compound, symmetry, system, theory, remark, result, experimental value
TaS2, -, sheet, r²SCAN, doubtful, density of electronic states g(E) within roughly 0.4 eV on either side of the Fermi level 0.594 states/eV per atom, -
Li3NbTe3S, R3m, -, PET-OMAD-S (machine-learned potential), -, mean atomic volume 32 Å³/atom, -
Pb6S3SeTe2, P2/m, "(110) surface, 11.5 Å film", r²SCAN, doubtful: it includes the strain energy of another functional's geometry, surface formation energy 0.3 J m⁻², -
CuS4Zn, P2_1/c, -, PET-OMat-S (machine-learned potential), without LO-TO splitting, highest Γ-point phonon frequency 493 cm^-1, -
RuRhCoAl3, Amm2, "neutral Rh vacancy, 24-atom cell", LAK, -, density of electronic states g(E) within roughly 0.4 eV on either side of the Fermi level 0.312 states/eV per atom, -
CoNi2Si6, Immm, -, GGA-PBEsol, -, density of electronic states g(E) within roughly 0.2 eV on either side of the Fermi level 0.145 states/eV per atom, -
Pt, -, "(0 0 1) slab, 11.9 Å thick layer", MS2, -, work function 5.7 eV, Pt (Fm-3m): work function 5.3 eV (electrode metal)
Al3GaP4, P1, "neutral gallium-on-phosphorus antisite (Ga_P) (site 2 of 4), 32-atom host supercell", r2SCAN+D3(BJ), -, net spin magnetization integrated over the cell 2 μ_B; maximum site-projected spin moment 0.283 μ_B, -
SnSi3, Pmn21, -, rVV10, doubtful: it includes the strain energy of another functional's geometry, formation energy from the elements 0.1 eV atom⁻¹, -
Fe2PdPt, Pmmm, "(1 1 0) slab, 4.4 Å thick layer", GGA-PBE, -, average nearest-neighbour interatomic distance 2.539 Å; geometric slab thickness excluding atomic radii 2.341 Å; shortest nearest-neighbor distance 2.491 Å, -
Si4TiZr, Amm2, "(0 1 0) slab, 7.2 Å thick layer", GGA-PBE, -, density of electronic states g(E) within roughly 0.2 eV on either side of the Fermi level 0.625 states/eV per atom, -
FeRu, Fd-3m, "(001) surface, 5.5 Å film", r2SCAN+rVV10, not the ground state, net magnetic moment μ 1.7 μB per atom, -
RuSi2Zr, Pmc2_1, "(0 1 0) slab, 14.1 Å thick layer", GGA-PBE, -, density of electronic states g(E) within roughly 0.2 eV on either side of the Fermi level 0.633 states/eV per atom, -
Al2SSe, R3m, "two-dimensional crystal, layer count 3", GGA-PBEsol, doubtful, E_vac − E_CBM 4.2 eV, -
In3SSeTe, Cm, "two-dimensional crystal, 1L", r2SCAN+D3(BJ)-ATM, doubtful, E_vac − E_CBM 4.1 eV, -
CSi, P3m1, "molybdenum atom occupying a silicon lattice site (Mo_Si) (site 2 of 5), substitution level 1/20", LDA, doubtful, net spin magnetization integrated over the cell 0.249 μ_B; maximum site-projected spin moment 0.205 μ_B, -